Computed values

H-decorated O vacancy near the interface of amorphous HfO$_{2}$ on amorphous In$_{2}$O$_{3}$, at a depth of 1.3 Å in amorphous In$_{2}$O$_{3}$ from interface 1; TASK (remark: one site in one model; shallow levels aren't counted; the passivant doesn't stay bonded at the defect; its depth differs with its charge); lowest-formation-energy charge state across the whole amorphous In$_{2}$O$_{3}$ band gap: 3 e